Compound & Symmetry & Case & Theory & Remark & Result \\
\hline
V2N & P-31m & Pd on V's site & r2SCAN & not checked against measurements & solution energy (against bulk Pd and bulk V) 3.02 eV \\
an extra Sn atom in amorphous Ni50Zr50 & - & relaxed from the largest voids, mean over sites & RPBE on r²SCAN geometries & not checked against measurements; a learned potential made the glass & solution energy (against bulk Sn) -0.24 eV \\
hexagonal vanadium nitride & P$\bar{6}$m2 & zirconium on the vanadium site & PBEsol on r²SCAN geometries & not checked against measurements & solution energy (against bulk Zr and bulk V) 1.38 eV \\
hexagonal Al1 C1 Ta2 & P6$_{3}$/mmc & interstitial platinum & RPBE on r²SCAN geometries & not checked against measurements & solution energy (against bulk Pt) -0.11 eV \\
orthorhombic dinickel silicide & Pnma & copper on the nickel site, lowest-energy inequivalent site & RPBE on r²SCAN geometries & not checked against measurements & solution energy (against bulk Cu and bulk Ni) 0.79 eV \\
PtAl2 & Fm-3m & Ti on Pt's site, rich limits set by the pure elements or spontaneous vacancies, ignoring other compounds & r2SCAN & not checked against measurements & solution energy (Pt-rich, Ti from bulk Ti) 4.60 eV; solution energy (Al-rich, Ti from bulk Ti) 1.70 eV \\
hexagonal tantalum nitride & P$\bar{6}$2m & one Br atom captured by the Ta monovacancy, lowest-energy V_Ta site, Br coordination: 6 N + 1 Ta, incl. E$_{f}$(V_Ta), μ_Br from Br$_{2}$(g), μ_Ta from pure Ta & RPBE on rescaled r²SCAN geometries & not checked against measurements & solution energy (without zero-point energy) 7.00 eV; solution energy (with zero-point energy from r2SCAN) 7.02 eV \\
cubic trinickel silicide & Pm$\bar{3}$m & zinc on the silicon site, element-rich limits at μ$_{i}$ = μ$_{i}$(pure element) or where a vacancy formation energy reaches zero, other compounds neglected & r2SCAN & not checked against measurements & solution energy (Ni-rich, Zn from bulk Zn) -0.47 eV; solution energy (Si-rich, Zn from bulk Zn) 1.27 eV \\
orthorhombic nickel monosilicide & Pnma & hafnium on the nickel site, element-rich limits at μ$_{i}$ = μ$_{i}$(pure element) or where a vacancy formation energy reaches zero, other compounds neglected & optB86b-vdW on r²SCAN geometries & not checked against measurements & solution energy (Ni-rich, Hf from bulk Hf) 2.16 eV; solution energy (Si-rich, Hf from bulk Hf) 1.18 eV \\
cubic zirconium carbide & Fm$\bar{3}$m & zinc on the zirconium site, element-rich limits at μ$_{i}$ = μ$_{i}$(pure element) or where a vacancy formation energy reaches zero, other compounds neglected & RPBE on r²SCAN geometries & not checked against measurements & solution energy (Zr-rich, Zn from bulk Zn) 5.27 eV; solution energy (C-rich, Zn from bulk Zn) 4.39 eV \\
tetragonal N5 Ta4 & I4/m & osmium on the tantalum site & r2SCAN & not checked against measurements & solution energy (against bulk Os and bulk Ta) 4.61 eV \\
tetragonal iridium oxide & P4$_{2}$/mnm & interstitial gold & RPBE on r²SCAN geometries & not checked against measurements & solution energy (against bulk Au) 6.99 eV \\
HfN & Fm-3m & In on Hf's site & PBEsol on r²SCAN geometries & not checked against measurements & solution energy (against bulk In and bulk Hf) 5.34 eV \\
additional rhodium atom in the amorphous Zn$_{2}$SiO$_{4}$ matrix & - & q = -1, E$_{F}$ = E$_{g}$/2 above the VBM, average of the lowest-energy sites of all cells & r²SCAN+rVV10 on r²SCAN geometries & not checked against measurements; a learned potential made the glass; the glass settled further in some cells & solution energy (against bulk Rh) 3.45 eV; solution energy (against a free Rh atom) -2.33 eV \\
cubic Ru1 Ti1 & Pm$\bar{3}$m & interstitial carbon, most favorable C site, 2 Ru + 4 Ti coordination, μ_C = μ(diamond) & r2SCAN & not checked against measurements & solution energy (without zero-point energy) 1.46 eV \\
GeSe$_{2}$ in non-crystalline form & - & one H2 molecule, at the minimum-energy site of one simulation cell, centre 3.24 Å from the closest atom of the guest-free glass, closest contact H···Se = 3.01 Å & PBE0-D3(BJ) on r²SCAN+rVV10 geometries & not checked against measurements; a learned potential made the glass & solution energy (from the free gas, negative if bound) -0.16 eV \\
sp²-bonded a-BN with one extra Mo atom & - & for q = 0, averaged over cells with only the lowest-energy site of each counted & DD-PBE0 on r²SCAN geometries & not checked against measurements; the glass is a bond-switching model; the glass settled further in some cells & solution energy (against a free Mo atom) -2.72 eV \\
additional indium atom in the amorphous Zn$_{2}$SiO$_{4}$ matrix & - & q = +3, E$_{F}$ = E$_{g}$/2 above the VBM, average of the lowest-energy sites of all cells & DD-PBE0 on r²SCAN geometries & not checked against measurements; a learned potential made the glass & solution energy (against a free In atom) -4.20 eV \\
hexagonal titanium silicon carbide & P6$_{3}$/mmc & one H atom captured by the C monovacancy, H coordinated by 6 Ti, vacancy formation energy included, H referenced to H$_{2}$ gas and removed C to elemental C & RPBE on rescaled r²SCAN geometries & not checked against measurements & solution energy (without zero-point energy) 1.59 eV; solution energy (with zero-point energy from r2SCAN) 1.61 eV \\
orthorhombic titanium disilicide & Cmcm & rhodium on the titanium site & RPBE on r²SCAN geometries & not checked against measurements & solution energy (against bulk Rh and bulk Ti) 1.66 eV \\
cubic zirconium nitride & Fm$\bar{3}$m & one O atom captured by the Zr monovacancy, O coordinated by 3 Zr and 4 N, vacancy formation energy included, O from H$_{2}$O releasing H$_{2}$, removed Zr referenced to elemental Zr & r²SCAN+rVV10 on rescaled r²SCAN geometries & not checked against measurements; a site further from the vacancy may bind it more & solution energy (without zero-point energy) 4.25 eV; solution energy (with zero-point energy from r2SCAN) 4.05 eV \\
an extra B atom in amorphous Ni55W45 & - & relaxed from the largest voids, mean over sites & PBEsol on r²SCAN geometries & not checked against measurements; a learned potential made the glass & solution energy (against bulk B) -1.28 eV; solution energy at the easiest hop's saddle (against bulk B) 0.08 eV \\
Nb2N & P-31m & Na on Nb's site & optB86b-vdW on r²SCAN geometries & not checked against measurements & solution energy (against bulk Na and bulk Nb) 2.64 eV \\
tetragonal N2 Ta1 Ti1 & I4$_{1}$/amd & silicon on the tantalum site, ordered alloy & optB86b-vdW on r²SCAN geometries & not checked against measurements & solution energy (against bulk Si and bulk Ta) 2.15 eV \\
additional molybdenum atom in the amorphous GeS$_{2}$ matrix & - & q = +4, E$_{F}$ = E$_{g}$/2 above the VBM, average of the lowest-energy sites of all cells & r²SCAN+rVV10 on r²SCAN geometries & not checked against measurements; a learned potential made the glass; the guest binds to a flaw of the glass in some cells & solution energy (against bulk Mo) 4.01 eV; solution energy (against a free Mo atom) -1.97 eV \\
tetragonal Al1 N2 Ti1 & I4$_{1}$/amd & interstitial tantalum, ordered alloy & r2SCAN & not checked against measurements; it pushes an atom of Al off its site & solution energy (against bulk Ta) 9.04 eV \\
cubic Al1 Mo3 & Pm$\bar{3}$n & zinc on the molybdenum site, element-rich limits at μ$_{i}$ = μ$_{i}$(pure element) or where a vacancy formation energy reaches zero, other compounds neglected & r2SCAN & not checked against measurements & solution energy (Mo-rich, Zn from bulk Zn) 1.64 eV; solution energy (Al-rich, Zn from bulk Zn) 1.30 eV \\
Ni2Al3 & P-3m1 & Ag on Al's site, the lowest of the inequivalent sites & RPBE on r²SCAN geometries & not checked against measurements & solution energy (against bulk Ag and bulk Al) 1.61 eV \\
extra yttrium atom in amorphous SiO$_{2}$ with an OH content of one group per six Si atoms & - & q = +3, E$_{F}$ = E$_{g}$/2 above the VBM, average of the lowest-energy sites of all cells & DD-PBE0 on r²SCAN geometries & not checked against measurements; the glass is a bond-switching model & solution energy (against a free Y atom) -6.45 eV \\
MoN & Pnma & Ta on Mo's site & optB86b-vdW on r²SCAN geometries & not checked against measurements; the perfect host can distort, which makes this less sure & solution energy (against bulk Ta and bulk Mo) -1.09 eV \\
extra rhodium atom in phosphosilicate glass with a 1:8 P-to-Si ratio & - & q = +1, E$_{F}$ = E$_{g}$/2 above the VBM, average of the lowest-energy sites of all cells & PBEsol on r²SCAN geometries & not checked against measurements; the glass is a bond-switching model & solution energy (against bulk Rh) 4.33 eV; solution energy (against a free Rh atom) -2.34 eV \\
additional lanthanum atom in the amorphous Hf$_{41}$Si$_{11}$N$_{48}$ matrix & - & relaxed from the largest voids, site-averaged & r2SCAN & not checked against measurements; a learned potential made the glass & solution energy (against bulk La) -0.26 eV \\